* rocksalt-structured MgO/CaO superlattice with (111) interfaces, sublayers of 2 and 2 cation planes, respectively, stress-free R-3m structure: DD-PBE0 on r2SCAN+rVV10 geometries (remark: not checked against measurements) theoretical band gap Eg 6.66 eV
* an O vacancy with added H near the interface of Al2O3 on cation-terminated In0.5Ga0.5As(001), 0.1 Å into the In0.5Ga0.5As from interface 1, the upper cation-terminated (001) face of In0.5Ga0.5As against Al2O3: HSE06 (remark: one site in one model; the passivant doesn't stay bonded at the defect; not checked against measurements) H binding energy (positive if bound) relative to interstitial H 4.4 Å into amorphous Al2O3, Fermi level at the VBM of In0.5Ga0.5As -1.01 eV, EB for H relative to H_i 4.4 Å into a-Al2O3 (EF at In0.5Ga0.5As midgap, EB > 0 bound) -1.01 eV, H binding energy, EF at the bottom of the In0.5Ga0.5As conduction band, reference interstitial H 4.4 Å into amorphous Al2O3, positive when bound -1.01 eV
* porous organosilicate glass (SiCOH) with two methyl groups to three Si (modelled as Si27C18O45H54), reaction Si-O + H2S → Si-SH + H-O of one molecule with one Si-O bond, at one 1.63 Å bond picked for a low product, with the attacked Si bonded to 3 O and 1 C, and the leaving O to 2 Si at an angle of 151° to the bond, with the molecule beside it, before it reacts: r2SCAN+rVV10 (remark: the glass is a bond-switching model) Bader charge on Si at the site of attack 3.16 e, Bader charge on the leaving O atom -1.65 e, Bader charge of the sulfur from the molecule 0.03 e, net Bader charge on the transferring H -0.01 e
* RhO(hfac) adsorbed on the Rh(100) surface, hfac: hexafluoroacetylacetonate: RPBE//rev-vdW-DF2 (remark: the same calculation in rev-vdW-DF2 missed its lab check) formation energy relative to Rh(s), H2O(g), CH4(g), HF(g) and H2(g) 12.70 eV
* zinc-blende cadmium telluride (space group F-43m), point defect P_Te, Δμi = 0 for all elements, relative to the elemental phases: HSE06 (remark: not checked against measurements) E_form (EF at midgap) 1.36 eV, equilibrium charge state for a mid-gap Fermi level -1 e, energy of formation for net charge 0 with the electron chemical potential at the VBM 1.97 eV, energy of formation for net charge -1 with the electron chemical potential at the VBM 2.15 eV
* a shorted capacitor of polar (Pca21) HfO2 (111) between Ru(0001) electrodes, 6 cation planes thick, hcp Ru strained to fit the film, abrupt single-domain model, polarization counted from cubic fluorite, with 1 O removed for each outermost cation at its top interface: RPBE on r2SCAN+rVV10 geometries (remark: not checked against measurements; such voltages were far off in lab checks, mostly with the wrong sign) built-in potential at zero displacement field (top minus bottom electron barrier) -0.36 V
* otherwise H-terminated Ge(001)-(2×1), reaction SiH2CH3* + H* → SiH2* + CH4(g) (elimination from an adsorbed fragment; the group's CH3 leaves with the other site's H) at neighbouring atoms of two dimers in one row (Ge-SiH2CH3 and Ge-H), 2.56 nm² surface cell: HSE06-D3(BJ)//r2SCAN+rVV10 (remark: not checked against measurements; a state with two lone dangling bonds may have a lower, spin-polarized form; its electronic state is in doubt; other bonds change too; the path's product lies well above the lowest) energy of reaction to the separated products 1.47 eV, E_des (product) 0.14 eV
* β-gallium oxide, point defect Pt_Ga, charge 0, spin 1/2, on the Ga site with 6 O at a mean 2.00 Å, about C1 symmetry, nucleus: Pt with 6 O at 2.01 to 2.29 Å, part of the defect and with the most spin: DD-PBE0 on HSE06 geometries (remark: transition-metal guests' couplings missed their lab check; much of the isotropic part may be the PAW potential's error; the orbital term is left out, and may be large) isotropic hyperfine interaction a_iso with platinum-195 39.0 MHz
* O-substituted monolayer MoS2 (0.7 O per nm² on S sites), recoil ejection of Mo from the surface, Mo kicked along the outward surface normal, bonded by 5 Mo-S and 1 Mo-O bonds, 1.63 Å beneath the topmost atom, 1.40 nm² supercell, T = 0 K: RPBE on r2SCAN geometries (remark: not checked against measurements) energy required to fully detach neutral Mo without re-optimisation of any atomic positions 13.09 eV
* yttrium-substituted HfO2 in the polar oIII phase (Pca2_1, 12.5 cat.% dopant aggregated on neighboring cation sites, compensated by V_O on 3.12% of the O sublattice), tetragonal-phase-mediated homogeneous ferroelectric switching, Hf28Y4O62 supercell, zero external stress: r2SCAN+rVV10 (remark: this method missed its lab check; real films switch at far lower fields) intrinsic switching field from the maximum slope of the energy path, forward 16.2 MV/cm, intrinsic coercive field from max. dE/dP along the path, backward switching 6.2 MV/cm
* α-gallium nitride, Zn_Ga–Li_Ga, minimum-energy configuration at every charge state: HSE06 (remark: not checked against measurements) relaxation volume for q = -1, EF at the VBM 5.0 Å3, relaxation volume at charge -1, Fermi level at the bottom of the conduction band -1.1 Å3, ∂E^f/∂ε_biax, (001) plane, tensile ε > 0, q = -1, EF = VBM -97 meV/%, dE_f/dε for uniaxial stress ∥ [100] (ε > 0 in tension, q = -1, EF = E_VBM, min. over orientations) -52 meV/%, formation energy change per unit tensile strain under [100] uniaxial stress, highest value over orientations, q = -1, EF at the valence band maximum -23 meV/%
* near-interface Ge vacancy in Al2O3/Ge(001), 3.3 Å from interface 1 into the Ge, upper (001) Ge face in contact with Al2O3, 4×Ge bonds at the site, EF at Ge valence-band top, chemical potential from Ge: HSE06 (remark: one site in one model; not converged with the cell's size; not checked against measurements) formation energy, charge state -2 2.69 eV, formation energy, charge state -3 3.41 eV, formation energy, charge state -4 4.40 eV
* the reaction Al(CH3CH(CH2)CH3)(EtCp)* → Al(CH3CH(CH2)CH3)* + (EtCp)* on Al-terminated Ni2Al3(10-11): harmonic transition-state theory on r2SCAN+rVV10//rev-vdW-DF2 (remark: the same calculation in rev-vdW-DF2 missed its lab check on barriers; an adsorbate's ring lies on the surface, and has nearly left its metal; no saddle, as the path falls straight to the products) decadic logarithm of the forward rate coefficient in s⁻¹ at 200 °C 11.2, decadic logarithm of the forward rate coefficient in s⁻¹ at 300 °C 11.6, decadic logarithm of the forward rate coefficient in s⁻¹ at 400 °C 11.8
* bulk InP (F-43m) in which 3.12% of the indium sites are occupied by zirconium (impurity density 6.1×10²⁰ cm⁻³), neutral-dopant supercell, cell held at the pristine r2SCAN+rVV10 lattice, point symmetry -42m at the site, spin-orbit coupling omitted: LAK on r2SCAN geometries (remark: not checked against measurements; another form is close in energy, and other methods may prefer it) theoretical average energy of the spin-majority Zr d gap state, referenced to the valence-band maximum 1.43 eV, theoretical lower band edge of the majority-channel Zr d gap level with respect to the VBM 1.37 eV, theoretical top of the majority-spin-channel Zr d defect band in the gap, referenced to the VBM 1.47 eV, filling of the majority-spin zirconium d level in the gap 100 %, fraction on Zr of the majority-spin Zr d level in the gap 66 %
* SiCl2OCH3(ads) → SiClOCH3(ads) + Cl(ads) on clean Si-terminated ZrSi2(021), axes c < a < b: harmonic transition-state theory on rev-vdW-DF2 (remark: this method missed its lab check on barriers) decadic logarithm of the forward rate coefficient in s⁻¹ at 200 °C 4.5, decadic logarithm of the forward rate coefficient in s⁻¹ at 300 °C 5.9, decadic logarithm of the forward rate coefficient in s⁻¹ at 400 °C 7.0, common logarithm of the rate constant of the back reaction in s⁻¹ per site, at 300 °C and unit coverages 2.5
* a-In–Ga–Zn–O with cation ratio In:Ga:Zn = 3:2:1, In atom (bonded to 6 O; 3.69 Å from the defect) at an O vacancy holding one H (charge +1; as H on metal; the missing O was bonded to 1 In, 2 Ga and 1 Zn; nearest metals Ga at 1.9 Å, In at 2.4 Å, Zn at 2.5 Å, Ga at 2.6 Å and Ga at 3.5 Å): LAK on r2SCAN geometries (remark: such values missed their lab check, which had only other elements; a learned potential made the glass) C_Q(¹¹⁵In) -100 MHz
* Al8SbAs7 (space group F-43m), interstitial H, an ordered alloy, with the pure elements as reservoirs: HSE06 (remark: a lower state may be missing; not checked against measurements) E_form (EF at midgap) 1.05 eV, equilibrium charge state for a mid-gap Fermi level -1 e, energy of formation for net charge +1 with the electron chemical potential at the VBM 0.54 eV, energy of formation for net charge -1 with the electron chemical potential at the VBM 1.88 eV
* diamond (carbon), H_i–Si_C, μ_tot(q = +1) = 0 μB, μ_tot(q = 0) = 1 μB, q = +1 in a metastable atomic configuration: r²SCAN (remark: the pair isn't bound at some charges; such values missed their lab check) Franck–Condon shift dFC in charge state +1, from the geometry of charge state 0 0.52 eV, Franck–Condon shift dFC in charge state 0, from the geometry of charge state +1 2.04 eV
* orthorhombic hafnium oxide (space group Pca21), point defect O_i, N↑ − N↓ equivalent to 1 μB at q = -1 and 0 μB at q = -2: HISS (remark: one charge is never the lowest (negative U); such values missed their lab check) full width at half maximum of the emission band at 0 K for electron capture at charge -1 0.68 eV
* Ga dangling-bond site backed by three N and substituted with Ge, near the interface of SiO2 on the polar orientations of GaN, in the GaN, 0.6 Å away from interface 1 with SiO2, gallium face (0001): HSE06 (remark: one site in one model; this method missed its lab check) isotropic part of the 69Ga hyperfine tensor at the atom with the largest spin, charge state -1 3494.9 MHz
* pre-reaction complex of the gas-phase protolysis RhF6 + H2O2 → Rh(OOH)F5 + HF, quartet electronic state: PBE0-D3(BJ)//ωB97X-D3(BJ) (remark: not checked against measurements) ΔH_298 with respect to the isolated reactants -224.1 kJ mol⁻¹
* additional C atom in a-Ti42C17N41, single supercell, highest saddle of the minimax percolating path, d(N) = 1.37 Å, d(Ti) = 2.12, 2.16, 2.68 Å, ZPE-uncorrected: PBEsol on rescaled r2SCAN geometries (remark: not checked against measurements; one hop may have a higher saddle; an unconverged hop may be higher; exchange with the host's own atoms wasn't searched, and may be easier; for H in metallic glasses such barriers are mostly above the measured ones; a learned potential made the glass) EP per atom, from diamond 2.78 eV
* elementary step SiH3* → SiH2* + H* on the Si-precovered (15.3 per nm²) Si-terminated IrSi(011) surface, axes b < a < c, surface cell area 1.57 nm²: harmonic transition-state theory on RPBE//rev-vdW-DF2 (remark: the layer is metastable) decadic logarithm of the forward rate coefficient in s⁻¹ at 200 °C 3.7, decadic logarithm of the forward rate coefficient in s⁻¹ at 300 °C 5.2, decadic logarithm of the forward rate coefficient in s⁻¹ at 400 °C 6.3
* antipolar Pbca phase of Hf0.5Zr0.5O2 with Mg substituted on 3.12% of the cation sites and 1.56% of the O sites vacant for charge compensation, film constrained in plane to the (001) net of the polar phase, biaxially strained by +1%, own lowest-energy orientation, alloy modeled by one Zr16Hf15MgO63 SQS: r2SCAN+rVV10 (remark: not checked against measurements) energy relative to the polar o-phase (Pca2_1) film -17.5 meV per formula unit
* amorphous In-Zn mixed oxide with a molar In-to-Zn ratio of 1:2, O atom (bonded to 2 In and 2 Zn at 1.96 to 2.34 Å), quenched sample no. 7, free of defects: LAK on r2SCAN geometries (remark: such values missed their lab check; a learned potential made the glass) C_Q(¹⁷O) -1.16 MHz
* zinc-blende boron nitride, point defect Mg_B, N↑ − N↓ equivalent to 1 μB at q = 0 and 0 μB at q = -1: HSE06 (remark: such energies were too low in their lab check) vertical transition energy for radiative electron capture, initial charge state 0 4.72 eV, vertical excitation energy from the VBM to the defect level, initial charge state 0 1.07 eV
* free-standing (11-20) film of 8 cation layers cut from hexagonal (P-3m1) La2O3, orientation given for a 3.9 × 3.9 × 6.1 Å bulk cell, each surface carrying 4 adsorbed H2O per 41 Å²: r2SCAN+rVV10 (remark: not checked against measurements) energy referenced to the hexagonal bulk (P-3m1) and free H2O at 0 K -256.2 meV per cation
* tetragonal (P42/nmc) Hf0.5Zr0.5O2 with Al on 6.25% of the cation sites and P on 6.25% of the cation sites, stress-free, one quasi-random Hf14Zr14Al2P2O64 cell: HSE06 on r2SCAN+rVV10 geometries (remark: not checked against measurements; the tetragonal cell is distorted, and is tetragonal only on average) theoretical band gap Eg (counting any defect levels) 5.78 eV
* RhSi (space group Pnma), He migration by the interstitial mechanism, on the way He takes a site of Si and pushes that atom out, in the fastest direction, along [010]: r2SCAN + harmonic transition-state theory (remark: not checked against measurements) base-10 logarithm of the diffusivity D (m²/s) at 100 °C -18.1, base-10 logarithm of the diffusivity D (m²/s) at 400 °C -12.7, base-10 logarithm of the diffusivity D (m²/s) at 800 °C -10.1, activation energy for diffusion from the Arrhenius slope at 400 °C 0.91 eV, log₁₀ of the diffusivity prefactor in m²/s at 400 °C -5.9
* amorphous Ga-Zn mixed oxide with a molar Ga-to-Zn ratio of 2:1, O atom (of a hydroxyl; neighbours Ga at 1.87 Å (which has 4 O), Ga at 1.96 Å (3 O); H at 0.969 Å; 0.97 Å from the defect) at an O vacancy holding two H (charge +2; as one H on metal and a hydroxyl; the missing O was bonded to 2 Ga and 1 Zn; nearest metals Ga at 1.8 Å, Ga at 1.9 Å, Zn at 3.2 Å, Ga at 3.4 Å and Ga at 3.5 Å): HSE06 ΔSCF on r2SCAN geometries (remark: a learned potential made the glass; without the cell's charged background, about 0.2 eV higher per unit of positive charge) O 1s chemical shift in binding energy, referenced to the average of all O sites in the defect-free film 2.01 eV
* a-In–Ga–Zn–O with cation ratio In:Ga:Zn = 2:1:2, O atom (bonded to 2 In and 1 Zn at 1.92 to 2.21 Å), quenched sample no. 5, free of defects: r2SCAN with semicore states (remark: such values missed their lab check; a learned potential made the glass) C_Q(¹⁷O) 2.29 MHz
* iPrOH adsorbed on bare β-Si3N4(0001), coverage 0.67 per nm², intact: r2SCAN+rVV10 (remark: the surface is metastable, as it has a lower form; at best metastable, as a reacted form is lower in r2SCAN+rVV10) net Bader charge of the adsorbate 0.01 e, vacuum energy level shift on adsorption -0.19 eV